1. Sb2S3 in Pnma: BLYP+D3(BJ) (remark: doubtful: it includes the strain energy of another functional's geometry) formation energy per atom -0.6 eV per atom [experiment: formation enthalpy -36 kcal/mol (298 K)]
2. InB2AlN4 in P3m1: GGA-PBE formation energy per atom -0.3 eV per atom
3. Co12Li2As7 in P-6: GGA-PBE formation energy per atom -0.3 eV per atom
4. TaO2 in I41/amd: MACE-MPA-0 (machine-learned potential) formation energy per atom -2.8 eV per atom